DFT results

Calculations on aluminium niobate (space group P-4m2) (at the lattice parameters of ScNbO$_{4}$) with GW (G0W0 from PBE) yield a calculated band gap of 3.08 eV.